- hexacelsian (BaAl$_2$Si$_2$O$_8$) (P$\bar{3}$, trigonal), (10$\bar{1}$0) facet, outermost layer a half layer of BaO$_2$, subsurface AlSiO, from the bulk band edges: HSE06 ionization potential (IP) 8.85 eV